{"compound": "intermetallic La3RhPt2Sn3(10-10)", "space_group": "P-62m, no. 189", "system": "13.1 Å film", "method": "r2SCAN+SOC", "remark": "doubtful: it includes the strain energy of another functional's geometry", "surface energy [J/m2]": 1.18}